DFT results

Q: What does transition-state theory on rev-vdW-DF2//r²SCAN+rVV10 (no better than guessing on published processes) give for the initial uptake of tricarbonyl(trimethylenemethane)ruthenium after the inhibitor butanethiol (100 Pa; a layer with a one-molecule gap in each cell wherever it stays) on pristine Pt(111) compared to a-SiO₂ with a surface OH density of 4.1 per nm² (precursor at 10 Pa) (remark: this method missed its lab check on sticking probabilities; first steps on ideal surfaces, not a film's selectivity; one patch of a glass that a learned potential made; the limits are for a further step that takes 1 s or no time; the reference surface relaxed to a lower form; the slab has a lower form; this approach missed its lab check on selectivity; uptake on Pt(111) is rough)?
A: The lower limit of log10 of the uptake-rate ratio Pt(111)/SiO₂ at 150 °C is -8.1, the lower limit of log10 of the uptake-rate ratio Pt(111)/SiO₂ at 250 °C is -6.8, the lower limit of log10 of the uptake-rate ratio Pt(111)/SiO₂ at 350 °C is -5.8, the upper bound on log10 of the uptake-rate ratio, Pt(111) to SiO₂, at 150 °C is -1.6, the upper bound on log10 of the uptake-rate ratio, Pt(111) to SiO₂, at 250 °C is 0.9 and the upper bound on log10 of the uptake-rate ratio, Pt(111) to SiO₂, at 350 °C is 2.7.

Q: What does r2SCAN meta-GGA give for a free-standing 0.18 nm thick (100) film of Cu (Fm-3m) (1 atomic layer, 300 K, current along [001]) (remark: not checked against measurements)?
A: The width-normalised Sharvin conductance G_Sh/W is 3.17 G₀/nm, the G_ballistic/A is 1.37 ×10¹⁵ S/m², the ballistic conductance per unit area relative to bulk is 1.24 and the σ/σ_bulk (same constant τ) is 1.32.

Q: What does CCSD(T)//PBE0-D3(BJ) give for the gas-phase reaction Al(CH3)2Cp → Al(CH3)2 + Cp (remark: not checked against measurements)?
A: The ΔH_298K of reaction is 334.1 kJ mol⁻¹.

Q: What does r2SCAN meta-GGA give for substitutional N on the O site in amorphous Ga-Zn-O (Ga:Zn = 1:5) (charge 0, with N bonded to Zn at 1.85 Å, Zn at 1.92 Å, Zn at 1.96 Å) (remark: a learned potential made the glass)?
A: The q_Bader of that N is -1.13 e.

Q: What does rev-vdW-DF2 give for SiH₄ on Si-terminated C54 TiSi₂(111) with 8.8 preadsorbed Br atoms per nm² (1.36 nm² cell) (remark: this method missed its lab check on clean surfaces; the surface itself rearranges; the layer rearranges into a lower form than its reference; the layer has a lower arrangement that the search missed; the search may have missed a lower arrangement of the layer; may include a further rebuilding of the surface; the layer is metastable)?
A: The ΔE_ads (negative for stable adsorption) is -0.23 eV.

Q: What does optB88-vdW//rev-vdW-DF2 give for the step in which adsorbed AlH(CH₃)₂ and adsorbed TaBr₅ react to give adsorbed AlH(CH₃)₂Br and adsorbed TaBr₄ on Al-terminated Al₃Ta(110) (remark: this method puts whole depositions too far uphill)?
A: The reaction energy at infinite separation of the adsorbed species is -1.04 eV.

Task: estimate the rev-vdW-DF2//r²SCAN+rVV10 result for the ligand transfer F* + AlCl(CH3)2 → Cl* + AlF(CH3)2, which hands Cl to a top Al atom (originally bonded to 2 O and 2 F) on amorphous Al2O3 with 7.2 F per nm² (1.11 nm² cell) (remark: r2SCAN+rVV10 missed its lab check on barriers; a higher saddle may lie on the way; one patch of a glass that a learned potential made; the surface is metastable, as it has a lower form).
Answer: E(TS) − E(adsorbed state) 0.73 eV, E_TS relative to the separated reactants -0.98 eV, E_a,rev (from the adsorbed products) 0.05 eV and overall barrier including desorption (largest rise from any state to a later one) 1.71 eV

Q: What does r²SCAN+rVV10 give for (cyclopentadienyl)tris(dimethylamido)hafnium adsorbed on a full inhibitor layer of hexafluoroacetylacetone (enol) (bound by Hhfac → C5HO2F6* + ½ H2; 2.5 per nm²), less one molecule per cell, on bare (0001) face of ruthenium (1.57 nm² cell) (remark: not checked against measurements)?
A: The molecular ΔE_ads (negative for binding) is -2.55 eV.

Task: estimate the rev-vdW-DF2 on r²SCAN+rVV10 geometries result for an Cd adatom on suspended graphene with a V_4 vacancy (a C atom plus its three nearest neighbours) (remark: not checked against measurements; the saddle is unconfirmed).
Answer: energy barrier for passing through the monolayer from the landing site 1.96 eV

Task: estimate the PBEsol (partly with r²SCAN force constants) + T-matrix and Boltzmann transport result for a carbon substitutional on arsenic in zinc blende GaAs (#216) (charge -1, no free-carrier scattering, 1e20 defects/cm³) (remark: the same calculation in r2SCAN missed its lab check on dopants that give free carriers; the defect's scattering is probably a little low).
Answer: mean defect-induced phonon scattering rate at 0.5 THz 0.016 ns⁻¹, mean defect-induced phonon scattering rate at 1 THz 0.34 ns⁻¹, mean defect-induced phonon scattering rate at 1.5 THz 3.4 ns⁻¹, mean defect-induced phonon scattering rate at 2 THz 22 ns⁻¹, mean defect-induced phonon scattering rate at 3 THz 77 ns⁻¹ and mean defect-induced phonon scattering rate at 4 THz 25 ns⁻¹

Q: What does r2SCAN meta-GGA give for Al substituting for Co at the coincidence interface of Si-terminated CoSi2(111) with Ti(0001) (one solute atom per 0.86 nm², matched at 7:12 surface cells, rotated by 10.9°, Ti strained by -2.2% and -2.2%) (remark: not checked against measurements; an idealized interface, with no sites tried inside the Ti; the partner has distorted; the fracture surfaces are metastable; the host has moments that may be an artifact; the interface was relaxed in a higher electronic state; the conductor would break within itself first)?
A: The E_seg^FS, substitutional solute from bulk CoSi₂ to the CoSi₂ fracture surface (negative = bound) is -1.79 eV.

Task: estimate the r²SCAN ΔSCF on r²SCAN+rVV10 geometries result for an N atom (bonded to 2 H and C, and to Ru of the surface) of intact adsorbed MeNH2 on clean RuAl(110) slab (coverage 1.00 per nm²) (remark: its lab check passed, but had no case like this).
Answer: N 1s binding energy (referenced to the Fermi level, calibrated to one measured line) 400.08 eV

Q: What does DD-r²SCAN give for a defect pair of hydrogen at an interstitial site and hydrogen at an interstitial site in zinc blende Si₀.₅Ge₀.₅ (an ordered alloy, in its lowest form at each charge) (remark: not checked against measurements)?
A: The V_rel (q = 0) is 5.4 Å3, the minimum dE_f/dε over defect orientations for biaxial tensile strain in the (001) plane, charge state 0 is -42 meV/%, the biaxial strain coefficient of the defect formation energy ((001) plane, tensile positive), highest value over all orientations, charge state 0 is -36 meV/%, the lowest slope of formation energy vs. tensile strain among defect orientations, uniaxial stress along [110], charge 0 is -20 meV/% and the dE_f/dε for uniaxial stress ∥ [110] (ε > 0 in tension, q = 0, max. over orientations) is -17 meV/%.

Task: estimate the PBE0-D3(BJ)//ωB97X-D3(BJ) result for dissociative electron ionisation of an isolated AlOBr molecule giving neutral AlBr, O⁺ and 2 outgoing electrons (remark: not checked against measurements).
Answer: 0 K thermochemical limit for the reaction 18.01 eV

Task: estimate the transition-state theory on ωB97M-V//r²SCAN+rVV10 result for the reaction O-[C3H9Si]* + HfI4 → O-HfI3* + [C3H9Si]I at a full inhibitor layer of (dimethylamino)trimethylsilane (bound by SiMe3(NMe2) + H* → SiC3H9* + C2H7N; 2.5 per nm²), less one molecule per cell, on amorphous HfO2 with 6.7 OH per nm² (1.19 nm² cell, gas at 10 Pa) (remark: not checked against measurements; one patch of a glass that a learned potential made; with estimated vibrations).
Answer: lg(r_net / s⁻¹) per site, competing pathways excluded, T = 150 °C -6.0, lg(r_net / s⁻¹) per site, competing pathways excluded, T = 250 °C -2.4 and lg(r_net / s⁻¹) per site, competing pathways excluded, T = 350 °C -0.8

Q: What does CCSD(T)//ωB97X-D3(BJ) give for the gas-phase dissociative ionization e⁻ + dmp → CH2NMe2 + C2H4⁺ + 2 e⁻ (parent molecule: 3-dimethylaminopropyl radical) (remark: not checked against measurements)?
A: The 0 K thermochemical limit for the reaction is 11.07 eV.

Task: estimate the rev-vdW-DF2 result for the band of the C-C stretch of CH bonded to two C and Hf (2 modes per cell) at the reacting site after the step Si-H* + HfCp(NMe2)3 → Si-Hf(C5H5)(NMe2)2* + HNMe2 on H/Si(100)-(2×1) at 1 ML coverage (one H on each dimerized Si) (1.2 nm² cell) (remark: not checked against measurements; the product may have lower forms).
Answer: infrared intensity I_⊥ (per cell, field perpendicular to the surface plane) 0.3 km/mol

Q: What does r2SCAN meta-GGA give for an O atom (bonded to 1 In and 2 Ga at 1.80 to 2.60 Å) in amorphous phase of In-Ga-Zn-O with 2:1:1 cation stoichiometry (defect-free, quenched sample 2) (remark: such values missed their lab check; a learned potential made the glass)?
A: The nuclear quadrupole coupling constant C_Q of ¹⁷O is -5.42 MHz and the η (EFG) is 0.79.

Task: estimate the BEEF-vdW on rescaled rev-vdW-DF2 geometries result for ruthenium incorporated at one Si lattice site 1.5 Å beneath the CoSi₂(111) surface (Si-terminated) (remark: the same calculation in rev-vdW-DF2 missed its lab check on pure metals; the thin clean slab is slightly more stable with its upper planes slid).
Answer: Ru_Si defect formation energy with chemical potentials from solid Ru and solid Si 0.69 eV and seg. energy (ref. like site at depth 6.1 Å, negative favors this site) 0.32 eV

Q: What does r²SCAN+rVV10 give for the reaction WCl4* → WCl3* + Cl* (further dissociation; following WCl5 → WCl4* + Cl*; the grafted W is bonded to four Mo of the surface) on Mo(110) surface, no adsorbates or surface termination groups (1.12 nm² cell) (remark: not checked against measurements)?
A: The ΔE_rxn, product at the best site found is -0.04 eV.

Task: estimate the HSE06 (partly with r²SCAN force constants) + T-matrix and Boltzmann transport result for interstitial Mg in wurtzite AlN (P63mc) (charge +2, no free-carrier scattering, 1e20 defects/cm³, 300 K, relaxation-time approximation) (remark: the same calculation in r2SCAN missed its lab check on dopants that give free carriers; the defect's scattering is probably a little low).
Answer: frequency below which phonons contribute 50% of κ_L 3.3 THz and cutoff phonon mean free path for 50% accumulation of κ_lat 640 nm

Q: What does ωB97X-D3(BJ) give for the transition state of the gas-phase reaction Si(CH3)3(NHSi(CH3)3) + cyclo[OSiH2OSiH2OSiH2OSiH2] → Si(CH3)3(NHSiH2OSiH2OSiH2OSiH2OSi(CH3)3) (singlet path; second reactant: a molecular model of a siloxane ring of four Si; surface modeled: silica)?
A: The d(Si–N) of the breaking bond is 2.04 Å, the MBO(Si–N) for the breaking bond is 0.60, the d(Si–O) of the breaking bond is 2.11 Å, the MBO(Si–O) for the breaking bond is 0.40, the d(Si–O) of the forming bond is 1.86 Å and the Si–O Mayer bond order (forming bond) is 0.61.

Q: What does PBEsol on r²SCAN geometries give for Ti-site Li in amorphous TiN (mean over sites) (remark: not checked against measurements; a learned potential made the glass; some hops end in hardly any well; sites were chosen for an easy hop of the host's atom)?
A: The ΔE‡ for the hop into a neighboring Ti vacancy is 0.16 eV and the activation energy of the vacancy hop relative to that of Ti itself (difference in barriers minus vacancy binding) is -0.91 eV.

Task: estimate the rev-vdW-DF2 on r²SCAN+rVV10 geometries result for the reaction Si-Si + HF → Si-F + H-Si of one molecule with one Si-Si bond in silicon-rich a-SiN:H ([H] = 13 at.%, cell composition Si₅₂N₅₆H₁₆) (at one 2.44 Å bond picked for a low product, with the attacked Si bonded to 3 N and 1 Si, and the leaving Si to 3 N and 1 Si at angles of 90°, 114° and 119° to the bond) (remark: the same calculation in r2SCAN+rVV10 missed its lab check on reaction energies; the glass is a bond-switching model).
Answer: energy change on reaction, starting from the free gas and the gas-free glass (negative when favoured) -1.37 eV

Task: estimate the HSE06 hybrid DFT result for orthorhombic SrSn (#63) (r2SCAN structure, axes c < a < b).
Answer: specific Sharvin conductance, (111) plane 0.201 ×10¹⁵ S/m²

Q: What does HSE06 ΔSCF on r²SCAN geometries give for a Ga atom (with a share of the trapped electrons; neighbours O at 1.84, 1.92 and 2.02 Å; nearest metal In at 2.64 Å; 3.41 Å from the defect) at interstitial H (charge -1; as a hydroxyl; nearest metals Ga at 2.7 Å, In at 2.7 Å, In at 2.8 Å, In at 2.9 Å and In at 3.1 Å) in amorphous In-Ga-Zn oxide (In:Ga:Zn = 2:2:1) (remark: not checked against measurements; a learned potential made the glass; metals trap two of the electrons, and in HSE06 such forms are almost never as stable as charge +1; without the cell's charged background, about 0.2 eV higher per unit of positive charge)?
A: The Ga 2p chemical shift in binding energy, referenced to the average of all Ga sites in the defect-free film is -0.63 eV.

Task: estimate the HSE06 (relaxed in HSE06) result for O at an interstitial site in a-In₂O₃ (at a site where it rests at charge 0 as a peroxide ion, with O bonded to In at 2.23 Å, In at 2.31 Å, In at 2.49 Å, and O bonded to In at 2.16 Å, In at 2.43 Å) (remark: a learned potential made the glass; not checked against measurements, and a related check on crystals missed; one site in one model).
Answer: acceptor level (0/-) below E_c 0.15 eV, double acceptor level (-/2-) below E_c 0.82 eV, transition level (0/2-) above E_v 1.56 eV, acceptor level (0/-) above E_v 1.89 eV and double acceptor level (-/2-) above E_v 1.23 eV

Task: estimate the HSE06 on r²SCAN geometries result for a Ga atom (with a share of the trapped electrons; neighbours O at 1.89, 1.91 and 1.94 Å; nearest metal Zn at 2.93 Å; 2.48 Å from the defect) at interstitial H (charge -1; as a hydroxyl; nearest metals Ga at 2.5 Å, In at 2.5 Å, In at 2.6 Å, In at 2.7 Å and Zn at 2.8 Å) in amorphous phase of In-Ga-Zn-O with 1:1:4 cation stoichiometry (remark: such values missed their lab check; a learned potential made the glass; it may ionize in a larger cell; metals trap two of the electrons, and in HSE06 such forms are almost never as stable as charge +1; includes a lasting rearrangement of the glass).
Answer: ⁷¹Ga C_Q -11.8 MHz and η (EFG) 0.51

Q: What does LAK give for an nitrogen vacancy in an O-rich TaN(001)/a-Al₂O₃/TaN(001) stack (4.8 additional O per nm²) (4.4 Å inside the electrode from interface 1, at a site bonded to 6 Ta, 8.0×10¹³ per cm²) (remark: one site in one model; only its sign was checked against measurements)?
A: The electron barrier shift (positive for an increase in effective work function) is 0.12 eV.

Task: estimate the r2SCAN meta-GGA result for an O atom (bonded to 2 In, 1 Ga and 1 Zn; 3.76 Å from the defect) at interstitial H (charge -1; as a hydroxyl; nearest metals Zn at 2.4 Å, In at 2.7 Å, In at 2.8 Å, Ga at 2.8 Å and Ga at 3.0 Å) in amorphous In-Ga-Zn oxide (In:Ga:Zn = 1:3:2) (remark: not checked against measurements; a learned potential made the glass; it may ionize in a larger cell; metals trap two of the electrons, and in HSE06 such forms are almost never as stable as charge +1; without the cell's charged background, about 0.2 eV higher per unit of positive charge; with the core hole its sign may differ).
Answer: O 1s binding energy shift in the initial-state approximation, relative to the O mean in the pristine film -0.18 eV and change in the atom's initial-state O 1s binding energy on introducing the defect -0.40 eV

Q: What does r²SCAN ΔSCF on HSE06 geometries give for an O atom (bonded to 1 W at 1.74 Å and 1 Ga at 2.01 Å with an angle of 140°; bonded to the added W; 6.1 Å into the amorphous InGaZnO4 from the interface) at W on Ga's site with added H (charge +4; 5.9 Å into the amorphous InGaZnO4 from the interface) in a stack of amorphous InGaZnO₄ with an amorphous SiO₂ overlayer (model #2) (remark: atoms' shifts narrowly missed their lab check; one small model of the interface; includes a wider rearrangement of the stack)?
A: The ΔE_B(O 1s) relative to the same atom in the defect-free system is 1.15 eV.

Task: estimate the r²SCAN+rVV10 result for hydroxylated rutile SnO2(110), with 4.7 terminal OH and 4.7 bridging OH per nm², after replacing 9.3 OH per nm² by Cl (1.29 nm² cell) (remark: sensitive to the slab's thickness).
Answer: modification-induced vacuum level shift, measured against the potential deep inside the slab 1.24 eV